| formula | method | remark | upper bound on log10(k∞/s⁻¹) at 200 °C | upper bound on log10(k∞/s⁻¹) at 300 °C | upper bound on log10(k∞/s⁻¹) at 400 °C |
|---|---|---|---|---|---|
| the gas-phase reaction AlH2Me → AlHMe + H | a collision-limit estimate on r²SCAN-D4//PBE0-D3(BJ) | not checked against measurements | -20.3 | -13.7 | -9.1 |